First-principles data

InN (P6_3mc), wurtzite, (0001)[2-1-10] shear, all other stress components relaxed; r²SCAN; shortest In-N distance (among the unstrained crystal's neighbours, at the highest stress) 2.15 Å; longest In-N distance (among the unstrained crystal's neighbours, at the highest stress) 2.21 Å